r2SCAN+rVV10 predicts that a free-standing (110) film of 7 cation layers cut from zinc blende (F-43m) AlN (hkl relative to a 4.4 Å × 4.4 Å × 4.4 Å cell, unpassivated) (remark: this method missed its lab check) has an interlayer relaxation between cation layers 1 and 2 relative to the bulk (numbered from the surface, averaged over both faces) of -15.5 %, an interlayer relaxation between cation layers 2 and 3 relative to the bulk (numbered from the surface, averaged over both faces) of 3.8 % and an interlayer relaxation between cation layers 3 and 4 relative to the bulk (numbered from the surface, averaged over both faces) of -0.7 %.

r2SCAN+rVV10 predicts that the reaction BH3(g) → BH2* + H* (dissociative adsorption) at two neighbouring atoms of a step's edge (bare Si and bare Si) on H-covered 4H-SiC(000-1) with bilayer steps, apart from the reacting sites (lateral cell area of 2.62 nm²) (remark: a structure isn't fully relaxed; its electronic state is in doubt) has a ZPE correction to the reaction energy, separated reactants → product of 0.10 eV.

DFT-r2SCAN predicts that chlorine incorporated in place of oxygen in an amorphous oxide of In, Ga and Zn in the atomic ratio 1:1:2 (O site, original bond lengths Ga–O 1.90 Å, Zn–O 2.08 and 2.25 Å, In–O 2.09 Å, E_F at the CBM, referenced to ½Cl2 and ½O2) (remark: a learned potential made the glass; not checked against measurements; one site in one model; in a larger cell the conduction band may take its electrons; includes a lasting rearrangement of the glass) has an E^f (q = -1) of 2.57 eV.

r2SCAN+rVV10 gives t-phase Hf0.5Zr0.5O2 (space group P42/nmc) with 12.5 cation% Sc and 12.5 cation% Ta (stress-free, Hf12Zr12Sc4Ta4O64 SQS supercell, one configuration) a mass density of 8.089 g/cc and an effective polar vibrational mode frequency of 191 cm^-1.

ωB97X-D3(BJ) gives gaseous AlHMe2 (name: hydridodimethylaluminium (DMAH)) a Hirshfeld charge on Al of 0.56 e, a Hirshfeld charge on the terminal H atom bonded to the central Al of -0.17 e and a sum of Hirshfeld atomic charges within each CH3 ligand of -0.19 e.

ωB97X-D3(BJ) predicts that the transition state of the gas-phase ligand exchange Pt(acac)2 + AlH3 → PtH(acac) + AlH2(acac) (singlet path; acac: acetylacetonate) has a magnitude of the imaginary wavenumber of 301 cm^-1, an internuclear distance R(Pt–Al) of the additional bond between the two reactant fragments of 2.93 Å, a Mayer bond order for the additional inter-reactant Pt-Al bond of 0.14 and an overall charge on the first reactant's atoms by Hirshfeld (stockholder) partitioning of 0.28 e.

DFT-HSE06 gives the v_O–Si_Hf center in monoclinic hafnium(IV) oxide (No. 14) (charge +1, spin 1/2, on the O site with 3 Hf at a mean 2.08 Å, about C1 symmetry, nucleus: O with 3 Hf at 2.04 to 2.11 Å, 3.53 Å from the atom with the most spin) (remark: this charge is never the stable one) a Fermi contact hyperfine coupling a_iso of ¹⁷O of -13.7 MHz, an anisotropic ¹⁷O hyperfine coupling constant b (A∥ = a + 2b) of -3.96 MHz, an electric quadrupole interaction constant eQV_zz/h of O-17 of 0.73 MHz, an asymmetry parameter of the electric-field-gradient (EFG) tensor of 0.73, a net unpaired spin inside the atomic Voronoi polyhedron of 0.056 electrons and a local s-channel spin population (PAW-sphere projection) of 0.002 electrons.

DFT-HSE06 gives an N dangling bond (backed by two Si and one Ga) near the interface of Si3N4 on the polar faces of GaN (1.3 Å into the amorphous Si3N4 from interface 1, the Ga face, (0001), of GaN against Si3N4, total charge +1, reaction: N-H + H on an anion → bare N + H2) (remark: one path at one site in one model; the bonds that change differ from those named; the end is hardly a minimum; a lower spin state wasn't relaxed; not checked against measurements) a reaction energy (negative = exothermic) of 5.26 eV.

r2SCAN+rVV10 gives the ClF3/RuAl(110) adsorption system with a bare substrate (coverage 1.00 per nm², reacted: split into Cl (on Al and Ru), F (on Al and Ru) and 2 × F (on Al), 3 Cl-F bonds opened) a shortest bond from adsorbate Cl to surface Ru of 2.53 Å, a shortest bond from adsorbate F to surface Ru of 2.43 Å, a shortest bond from adsorbate Cl to surface Al of 2.33 Å and a shortest bond from adsorbate F to surface Al of 1.75 Å.

optB88-vdW//rev-vdW-DF2 gives the reaction IrI* → Ir* + I* on Ir(111) (remark: the same calculation in rev-vdW-DF2 missed its lab check) an activation energy from the adsorbed reactant of 0.46 eV.

r2SCAN+rVV10//rev-vdW-DF2 gives the reaction CH3C(CH2)C(CH3)CH3* → dmbd* + H* on Ru(0001) (dmbd: 2,3-dimethylbutadiene) (remark: not checked against measurements) an energy change of the surface reaction, each species adsorbed on its own of -0.68 eV.

rev-vdW-DF2 predicts that the reaction Rh(acac)(cod)* → Rh(CH3C(O)CHC(CH2)O)(cod)* + H* on Rh(111) precovered with 5.7 NH per nm² (1.57 nm² cell, acac: acetylacetonate, cod: 1,5-cyclooctadiene) has a length of the breaking C-H bond in the transition state of 1.50 Å, a magnitude of the imaginary vibrational wavenumber at the saddle point, slab kept rigid of 959 cm^-1, a transition-state net Bader charge of the adsorbate of -0.58 e and a zero-point vibrational energy correction to the forward reaction barrier of -0.19 eV.

DD-PBE0 on HSE06 geometries predicts that the Sn_Si–B_Si center in alpha-quartz silicon(IV) oxide (charge 0, spin 1/2, about C1 symmetry, nucleus: O with 1 B at 1.49 Å and 1 Si at 1.65 Å, 2.1 Å from the atom with the most spin) has a Fermi contact hyperfine coupling a_iso of ¹⁷O of -52.1 MHz, an anisotropic ¹⁷O hyperfine coupling constant b (A∥ = a + 2b) of -72.5 MHz, an electric quadrupole interaction constant eQV_zz/h of O-17 of 8.42 MHz and a net unpaired spin inside the atomic Voronoi polyhedron of 0.427 electrons.

transition-state theory on rev-vdW-DF2//r2SCAN+rVV10 gives the reaction [C5H7O2]* + HfCp(NMe2)3 → NMe2* + [C5H7O2]Hf(C5H5)(NMe2)2* (HfCp(NMe2)3 = (cyclopentadienyl)tris(dimethylamido)hafnium) at a full inhibitor layer of acetylacetone (enol) (bound by Hacac → C5H7O2* + ½ H2; 2.7 per nm²) on clean (110) surface of tungsten (supercell area 1.48 nm², p_gas = 10 Pa) (remark: not checked against measurements; from a constrained structure, not a true saddle; with estimated vibrations) a log10 k_fwd (k_fwd in s⁻¹, adsorbed reactant) at 250 °C of -36.1.

r2SCAN on r2SCAN+rVV10 geometries predicts that a t-Hf0.5Zr0.5O2 (001) slab in vacuum (P42/nmc, 12 cation layers) (clean slab, Hf and Zr on alternating planes, indexed to a 3.6 × 3.6 × 5.2 Å bulk cell) (remark: not checked against measurements) has a surface formation energy (mean of both faces) of 1.43 J m-2, a ΔE vs. bulk monoclinic (P21/c) of 304.2 meV per cation, a parent-crystal ΔE vs. bulk monoclinic (P21/c) of 113.7 meV per cation and an absolute difference in E_vac between the top and bottom surfaces of 0.00 eV.

DFT-r2SCAN predicts that C at the coincidence interface of Mo(001) with TiN(001) (one solute atom per 0.79 nm², matched at 8:9 surface cells, rotated by 45°, TiN strained by -0.7% and -0.7%) (remark: not checked against measurements; an idealized interface, with no sites tried inside the TiN) has a segregation energy at the most stable site, relative to an interstitial site in bulk Mo (negative = favorable segregation) of -2.23 eV.